{"compound": "La6MoO12", "space_group": "R-3, No. 148", "system": "temperature: 300, mass of: Mo, mass: 183.8", "method": "Boltzmann equation in r2SCAN, with Mo's mass set to 183.8", "relative coherence contribution to the lattice thermal conductivity at 300 K (BTE, r2SCAN, one element's mass changed) [%]": 14.23, "relative weight of four-phonon processes in the scattering of heat-conducting phonons at 300 K after changing the mass of one atomic species (r2SCAN Boltzmann transport) [%]": 5.5, "phonon mean free path at 50% cumulative lattice thermal conductivity at 300 K (BTE, r2SCAN, one element's mass changed) [nm]": 29.4, "lattice thermal conductivity along the a axis at 300 K from the Boltzmann transport equation in r2SCAN with the atomic mass of one element changed [W m-1 K-1]": 2.92, "r2SCAN lattice thermal conductivity κ_lat in the b direction at 300 K from the Boltzmann transport equation with one element's mass altered [W m-1 K-1]": 2.92, "c-axis lattice thermal conductivity at 300 K from the Boltzmann transport equation in r2SCAN with the atomic mass of one element altered [W m-1 K-1]": 3.75}
{"compound": "MgHg2Se3", "space_group": "Imm2, No. 44", "system": "temperature: 300, mass of: Se, mass: 32.1", "method": "Boltzmann equation in r2SCAN+rVV10, with Se's mass set to 32.1", "relative coherence contribution to the lattice thermal conductivity at 300 K (BTE, r2SCAN, one element's mass changed) [%]": 17.46, "relative weight of four-phonon processes in the scattering of heat-conducting phonons at 300 K after changing the mass of one atomic species (r2SCAN Boltzmann transport) [%]": 38.2, "phonon mean free path at 50% cumulative lattice thermal conductivity at 300 K (BTE, r2SCAN, one element's mass changed) [nm]": 6.8, "lattice thermal conductivity along the a axis at 300 K from the Boltzmann transport equation in r2SCAN with the atomic mass of one element changed [W m-1 K-1]": 1.32, "r2SCAN lattice thermal conductivity κ_lat in the b direction at 300 K from the Boltzmann transport equation with one element's mass altered [W m-1 K-1]": 0.37, "c-axis lattice thermal conductivity at 300 K from the Boltzmann transport equation in r2SCAN with the atomic mass of one element altered [W m-1 K-1]": 0.51}